AM05 run on (10-10)-oriented Y3Ni2AuIn3 surface [P-62m, no. 189], 6.5 Å thick layer finished: electron work function = 2.75 eV
r2SCAN+rVV10 run on (100)-oriented Ba8Ca surface [I4/mmm, no. 139], 19.1 Å thick layer finished: electron work function = 2.42 eV